r²SCAN gives Mg₂Au [P-62m, no. 189] a reflectivity at 450 nm of 76 %, a reflectivity at 550 nm of 81 %, a reflectivity at 633 nm of 79 % and a reflectivity at 650 nm of 79 %. r²SCAN gives Sr₂Pd₄PtSn₃ [P-4m2, no. 115] a reflectivity at 450 nm of 47 %, a reflectivity at 550 nm of 57 %, a reflectivity at 633 nm of 62 % and a reflectivity at 650 nm of 62 %. r²SCAN predicts that Zr₃Au₂Al₄ [C2/m, no. 12] has a reflectivity at 450 nm of 45 %, a reflectivity at 550 nm of 49 %, a reflectivity at 633 nm of 52 % and a reflectivity at 650 nm of 53 %. r²SCAN predicts that Sr₂CuAu₄Al₃ [P-4m2, no. 115] has a reflectivity at 450 nm of 62 %, a reflectivity at 550 nm of 71 %, a reflectivity at 633 nm of 73 % and a reflectivity at 650 nm of 73 %. r2SCAN+rVV10 gives InAsTe₃ [P2₁/m, no. 11] a reflectivity at 450 nm of 58 %, a reflectivity at 550 nm of 55 %, a reflectivity at 633 nm of 54 % and a reflectivity at 650 nm of 54 %. r²SCAN predicts that Au₄GaSn [C2/m, no. 12] has a reflectivity at 450 nm of 67 %, a reflectivity at 550 nm of 69 %, a reflectivity at 633 nm of 72 % and a reflectivity at 650 nm of 73 %. r²SCAN predicts that YSc₂Al₂ [Cmcm, no. 63] has a reflectivity at 450 nm of 52 %, a reflectivity at 550 nm of 58 %, a reflectivity at 633 nm of 58 % and a reflectivity at 650 nm of 58 %. r2SCAN+rVV10 predicts that La4SiAsSe2 [P2/m] has a reflectivity at 450 nm of 31 %, a reflectivity at 550 nm of 27 %, a reflectivity at 633 nm of 27 % and a reflectivity at 650 nm of 27 %. r²SCAN predicts that La₇Co₂In₃ [Cmmm, no. 65] has a reflectivity at 450 nm of 54 %, a reflectivity at 550 nm of 54 %, a reflectivity at 633 nm of 54 % and a reflectivity at 650 nm of 55 %. r²SCAN predicts that MgRh₂Bi [I4/mmm, no. 139] has a reflectivity at 450 nm of 56 %, a reflectivity at 550 nm of 53 %, a reflectivity at 633 nm of 57 % and a reflectivity at 650 nm of 57 %. r²SCAN predicts that ScHfRh2 [Fm-3m] has a reflectivity at 450 nm of 31 %, a reflectivity at 550 nm of 35 %, a reflectivity at 633 nm of 46 % and a reflectivity at 650 nm of 48 %. r²SCAN predicts that Ta₅RhPt₄ [P4/mmm, no. 123] has a reflectivity at 450 nm of 56 %, a reflectivity at 550 nm of 60 %, a reflectivity at 633 nm of 61 % and a reflectivity at 650 nm of 61 %.